crystal	case	functional	remark	result
otherwise H-covered Si(110)	reaction SiH2Cl2(g) → SiH2Cl* + Cl* (dissociative adsorption) at two bonded surface atoms (bare Ge and bare Ge), 1.25 nm² cell	r2SCAN+rVV10	-	Si–Ge distance for the bond formed in the reaction, in the product 2.39 angstrom; Cl–Ge distance for the bond formed in the reaction, in the product 2.21 angstrom
adsorbate-free Si₀.₇₅Ge₀.₂₅(001)-(2×1) with its in-plane lattice constrained to that of Si (−1.0%)	reaction SiH4(g) → SiH3* + H* (dissociative adsorption; SiH3 goes to the Ge atom and H to the Si atom) at the two atoms of one dimer (bare Si and bare Ge), 2.36 nm² surface cell	r2SCAN+rVV10	one random arrangement of the alloy	Si–Ge distance for the bond formed in the reaction, in the product 2.37 angstrom; H–Si distance for the bond formed in the reaction, in the product 1.49 angstrom
Ge(100)-(2×1), with one H on each dimer atom	reaction Ge-H* + SiMe3(NMe2) → Ge-SiMe3* + HNMe2 (SiMe3(NMe2) = (dimethylamino)trimethylsilane), 1.28 nm² cell	r2SCAN+rVV10	-	Si-Ge distance of the bond formed in the reaction, in the product geometry 2.40 angstrom